Crystal & System & Method & Upward displacement of the MgF after 56 fs [angstrom] & Upward displacement of the MgF after 68.31 fs [angstrom] & Upward displacement of the MgF after 80.33 fs [angstrom] & Upward displacement of the MgF after 95.18 fs [angstrom] & Upward displacement of the MgF after 113.89 fs [angstrom] \\
\hline
fluorinated MgO(111), with 13.1 bridging F per nm² & recoil ejection of MgF from the surface, kick along the outward normal to the group MgF as a whole with ligands that it shared with its neighbours, which has 3 Mg-O, 2 Mg-F and 2 F-Mg bonds to the surface and whose Mg lies 0.96 Å below the highest atom, 0.91 nm² cell at 0 K, one trajectory after a recoil of 14.01 eV & r2SCAN molecular dynamics & 3.51 & 4.06 & 4.52 & 5.01 & 5.52 \\